Calculated properties

When a defect pair of the La vacancy and N substituting for O in hexagonal La<sub>2</sub>O<sub>3</sub> (charge +1, spin 1/2, on the O site with 4 La at a mean 2.39 Å, about C1 symmetry, nucleus: La with 6 O at 2.34 to 2.56 Å and 1 N at 3.26 Å, 3.26 Å from the atom with the most spin) is calculated with HSE06 (remark: the isotropic part lacks core polarization), the isotropic ¹³⁹La hyperfine coupling a is -3.29 MHz and the axial ¹³⁹La hyperfine coupling b (A∥ = a + 2b) is 0.88 MHz.